Calculated properties

compound; space group; method; result
Pb3InTe4; #221; isotropic Eliashberg theory in PBEsol; superconducting temperature by isotropic Eliashberg theory 6.2 K
Zn2SnGeAs4; #82; r2SCAN with independent particles and r2SCAN's gap; "electronic permittivity by independent particles 14.11; spread of the onset of absorption between polarisations 0.02 eV"